DFT results

weberite-type TaLa3O7, point defect Mn_Ta by r2SCAN, against HSE06's band edges => donor transition level below the conduction band minimum 4.07 eV, acceptor ionisation energy (E_A − E_V) 0.92 eV, energy separation between the deepest defect level and the nearest band edge 2.22 eV